DFT results

monoclinic AsCu$_{2}$PPt$_{2}$S$_{4}$ (Cm, no. 8)
functional: LDA
volume: 16.4 Å³ per atom

orthorhombic Ta-Pt-Pd compound Ta$_{2}$PtPd (Amm2, no. 38)
functional: PBEsol+DMFT
largest lasting moment of a d shell in the paramagnet: 0.000 μB
largest instantaneous moment of a d shell: 0.837 μB
mass enhancement of the quasiparticles: 1.005

tetragonal BaSr$_{3}$Ni$_{4}$Si$_{4}$ (barium strontium nickel silicide) (I4mm, no. 107), at 1 GPa
functional: PBEsol
volume: 22.4 Å³ per atom

cubic Mg$_{3}$SnO (magnesium tin oxide) (Pm$\bar{3}$m, no. 221), on the lattice of Mg3GeO
functional: HSE06
theoretical band gap: 0.00 eV

tetragonal CaZnN (calcium zinc nitride) (P4$_{2}$/mmc, no. 131)
functional: optB86b-vdW
formation energy: -0.51 eV per atom

Sr2Zn2O2SeTe (P3m1)
functional: WC
remark: doubtful: it includes the strain energy of another functional's geometry
formation energy: -1.74 eV per atom

hexagonal Cu$_{2}$Eu$_{2}$GeSi (P$\bar{6}$m2, no. 187), on the lattice of Ca2Cu2SiGe
functional: HSE06
remark: doubtful: it relaxed to a cell whose proportions differ from the given one's by over 8%; without LO-TO splitting
highest zone-center phonon: 312 cm⁻¹

rhombohedral H$_{2}$ILu (R$\bar{3}$m, no. 166)
functional: rVV10
hole mass (harmonic mean over directions): 0.423 m_e
shear modulus (Hill average): 22.08 GPa
Young's modulus (Hill average): 56.08 GPa
elastic constant C11: 121.2 GPa
elastic constant C12: 34.10 GPa

rhombohedral BInNP (R3m, no. 160), at 10 GPa
functional: WC
remark: doubtful: the gap is so narrow that the bands may be crossed or inverted
theoretical smallest direct gap: 0.118 eV

tetragonal KCu$_{2}$VO$_{4}$ (potassium copper vanadium oxide) (I$\bar{4}$2m, no. 121)
functional: HSE06
theoretical smallest direct gap: 2.176 eV

orthorhombic Rh-Au compound RhAu (Fddd, no. 70)
functional: r2SCAN
remark: doubtful
volume: 15.7 Å³ per atom

tetragonal MgO$_{4}$Se (I$\bar{4}$, no. 82)
functional: HISS
volume: 19.5 Å³ per atom

Mo2SnP (Pmn21)
functional: PBEsol
density of states within about 0.2 eV of the Fermi level: 0.663 states/eV per atom
shear modulus (Hill average): 78.35 GPa
Young's modulus (Hill average): 204.9 GPa
Poisson's ratio (Hill average): 0.308
longitudinal speed of sound in a polycrystal: 5.738 km/s
transverse speed of sound in a polycrystal: 3.025 km/s

orthorhombic SrLaIr$_{4}$Ge$_{4}$ (strontium lanthanum iridium germanide) (Cmmm, no. 65)
functional: HISS
volume: 18.4 Å³ per atom

cubic Mn$_{3}$ZnC (manganese zinc carbide) (Pm$\bar{3}$m, no. 221), -2.4% biaxial strain in the (110) plane
functional: r2SCAN
lowest optical phonon at the zone centre (negative if imaginary): 150.6 cm⁻¹

tetragonal Al$_{2}$AsGaP$_{2}$ (I$\bar{4}$m2, no. 119)
functional: LDA
remark: doubtful
electron effective mass: 0.33 electron masses

tetragonal HfPtO$_{4}$ (hafnium platinum oxide) (I4$_{1}$md, no. 109)
functional: MS-B86bl
theoretical band gap: 1.31 eV

hexagonal GeMgO$_{2}$ (P6$_{3}$mc, no. 186)
functional: rVV10
volume: 14.2 Å³ per atom

monoclinic Rb$_{2}$TlInO$_{4}$ (rubidium thallium indium oxide) (P2/m, no. 10)
functional: HSE06
theoretical smallest direct gap: 2.707 eV

tetragonal AsMg$_{4}$P$_{2}$Rb (P4/mmm, no. 123)
functional: PBEsol
long-wavelength refractive index (mean over directions): 2.638

trigonal Pd-In compound Pd$_{2}$In$_{3}$ (P$\bar{3}$m1, no. 164), +1% uniaxial strain along [11-20]
functional: HSE06
remark: doubtful: differences from other cells or methods may come from unequal k-meshes, smearings or other settings; without LO-TO splitting
highest zone-center phonon: 186 cm⁻¹

HfZrO4 (P21/m)
functional: HSE06+BSE
binding energy of the lowest direct exciton: 0.973 eV
energy of the lowest bright exciton: 5.179 eV
refractive index at 589 nm with excitons: 1.856

cubic LiScNiSi (lithium scandium nickel silicide) (F$\bar{4}$3m, no. 216)
functional: PBEsol
bulk modulus: 120 GPa

CaMgBiBr (R-3m)
functional: rVV10
remark: without LO-TO splitting
highest zone-center phonon: 234 cm⁻¹